Compound  Space group  Case  Theory  Mean atomic volume [Å³ per atom]
Pt2SnTe6  P-3m1, trigonal  under uniaxial strain of -3% in the [1-100] direction  PBE+D3(BJ)  25.8
WNbS4  P-6m2, hexagonal  -  PBE+D3(BJ)  18.0
Hf2VTiO8  Pmm2, orthorhombic  -  SevenNet-l3i5 (machine-learned potential)  10.7
AlP3N4  Pmm2, orthorhombic  -  PBE+D3(BJ)  10.8